DFT results

rev-vdW-DF2 gives ZnSe (I4/mmm) a reflectance at 589 nm of 34.78 %, a refractive index at 589 nm of 3.729, an extinction coefficient at 589 nm of 0.712, a refractive index at 193 nm of 1.490 and an extinction coefficient at 193 nm of 1.919. Experiment gives ZnSe (F-43m) a refractive index of 2.4 (infrared). HSE06 gives HgIn₂Te₂ (P2₁/m) (remark: doubtful: it includes the strain energy of another functional's geometry) an energy of formation of -0.24 eV per atom. PET-OMat-S (machine-learned potential) predicts that AgSrTeI (P4/nmm) has an energy of formation of -1.02 eV per atom. PBEsol predicts that WO2 (I41/a) has a density of states within about 0.4 eV of the Fermi level of 0.232 states/eV per atom and a highest zone-centre vibration of the computed cell of 787.1 cm⁻¹. TM predicts that Ti6NiIn (Pm-3) (at 1.5 GPa) has a density of states within about 0.2 eV of the Fermi level of 1.205 states/eV per atom. r2SCAN predicts that Cu2SrSnSe4 (I-42m) has a density of 5.350 g/cm³, a mean distance to the nearest neighbour of 2.587 Å, a lattice constant a of 6.730 Å, a lattice constant c of 8.900 Å and a mean distance from the Cu site to its 4 nearest neighbours of 2.507 Å. PBEsol gives BeCd₃SeTe₃ (P3m1) an elastic constant C13 of 31.98 GPa, an elastic constant C33 of 93.31 GPa, an elastic constant C44 of 13.64 GPa, a Poisson's ratio (Hill average) of 0.343, a longitudinal speed of sound in a polycrystal of 3.463 km/s and a transverse speed of sound in a polycrystal of 1.694 km/s. r2SCAN predicts that Nb4W5Mo (P4/mmm) (-2.4% uniaxial strain along [100], other dimensions held) has a density of states within about 0.2 eV of the Fermi level of 0.484 states/eV per atom, an energy relative to the unstrained cell of 14.30 meV/atom and a uniaxial stress, positive in tension of -11.43 GPa.